Computed values

triclinic MgCd2Hg2O5 in P1
functional: r2SCAN
remark: doubtful: the cell and its end members may not have kept one structure
MgCd4O5–MgHg4O5 mixing energy (I-4 endmembers as reference): -2.989 meV per atom